DFT results

Within SCAN0, BaGe3Te4 (space group Pm, #6) is found to have a computed band gap of 1.70 eV.
AlGa2InAs4 (space group Pm, #6) (uniaxial [100] strain of -1.5%) was studied in DFT-r2SCAN, where its volume equals 24.0 Å³/atom.
Within DFT-r2SCAN, CaLaSe2 (space group P4/mmm) is found to have a density of states within about 0.2 eV of the Fermi level of 0.349 states/eV per atom and a mean Fermi velocity of 6.983 10⁵ m/s.
Within OFR2, Mo5TaTi2 (space group P4_2/mmc, #131) is found to have a density of states within about 0.4 eV of the Fermi level of 1.082 states/eV per atom.
Within DFT-HSE06, MgCa2O3 (space group P-3m1, #164) is found to have a computed smallest direct gap of 5.938 eV and a hole mass (harmonic mean over directions) of 0.902 m_e.
Within MACE-MPA-0 (machine-learned potential), Co4Fe3 (space group R3, #146) (remark: without LO-TO splitting) is found to have a highest zone-center phonon of 218 cm-1.
Hf4GaS8 (space group F-43m) (on the lattice of Ti4GaS8) was studied in DFT-HSE06, where its computed band gap equals 0.00 eV.
Within DFT-r2SCAN, In3Ir4Fe (space group P4/mmm, #123) (+2.4% (001) biaxial strain, out-of-plane dimension fixed) is found to have a magnetic moment of 0.58 μB/atom.
LaInZnTeSe2 (space group Pm) was studied in PET-OMAD-S (machine-learned potential), where its volume equals 30.1 Å³/atom.
Within r2SCAN+D4, C4H8N2O2Te (space group P-1) is found to have a volume of 10.3 Å³/atom.
CdPbTe2 (space group R3m, #160) was studied in DFT-r2SCAN, where its hole mass (harmonic mean over directions) equals 0.492 m_e.
Ruddlesden–Popper Sr3V2O7 (space group I4/mmm) (+3.6% uniaxial strain along [100], other dimensions held) was studied in CHGNet 0.3.0 (machine-learned potential), where its energy relative to the unstrained cell equals 6.582 meV/atom and its uniaxial stress, positive in tension equals 4.371 GPa.
Within PBEsol+SOC, YFeSn (space group P4/nmm) (on the lattice of YFeGe) is found to have a magnetic moment of 0.16 μB/atom.
Within PET-MAD-S 1.6 (machine-learned potential), TiAg2BeTe4 (space group Ama2, #40) is found to have a formation energy of -0.36 eV/atom.
Within DFT-PBEsol, Ni3Au2Zn3 (space group P-4m2) (+1.5% uniaxial strain along [001]) is found to have a density of states within about 0.2 eV of the Fermi level of 0.414 states/eV per atom, an energy relative to the unstrained cell of 0.960 meV/atom and a uniaxial stress, positive in tension of 1.530 GPa.
Within DFT-r2SCAN, InBi2S4I (space group C2/m, #12) is found to have a shortest distance from I to its first shell of neighbours of 3.432 Å and a longest distance from I to its first shell of neighbours of 4.205 Å.
Hf3S5Te (space group P3m1) (+3.6% biaxial strain in the (0001) plane) was studied in HSEsol, where its computed band gap equals 0.30 eV.
TaNbRe4Mo2 (space group P-4m2) was studied in PET-OMat-S (machine-learned potential), where its formation energy equals -0.05 eV/atom.
Within rev-vdW-DF2, H3CdSI3 (space group P1, #1) is found to have a formation energy of -0.42 eV/atom.
Within GAM, UCs2S4 (space group I4/mmm, #139) is found to have an electron effective mass of 0.94 m_e.
Within DFT-HSE06, Ni2RuW2Si4 (space group P3m1, #156) is found to have a volume of 14.6 Å³/atom.
Within DFT-PBEsol, Al2SSe2 (space group I4_1md, #109) (under an applied pressure of 2 GPa) is found to have a hole mass (harmonic mean over directions) of 0.431 m_e.
Sn2V (space group P6_422, #181) (constrained to the NbSn2 lattice) was studied in DFT-PBEsol, where its mean distance to the nearest neighbour equals 2.896 Å and its mean distance from the V site to its 10 nearest neighbours equals 3.003 Å.
Within DFT-r2SCAN, BiScO3 (space group Cc, #9) (uniaxial [001] strain of +0.75%) (remark: doubtful) is found to have a hole mass (harmonic mean over directions) of 1.790 m_e.